formula; space group; theory; volume [Å³ per atom]
Cu3Pt2AlIr6S16; I-42m; DFT-HSE06; 17.5